Computed values

compound, space group, functional, calculated onset above band gap [eV], onset of direct absorption at 10 per μm [eV], direct absorption at 589 nm [per μm], efficiency of an ideal solar cell 0.5 μm thick by direct absorption [%]
TlHgIrF6, P-31c, r2SCAN shifted to the HSE06 gap + SOC, 0.21, 2.22, 0.00, 15.6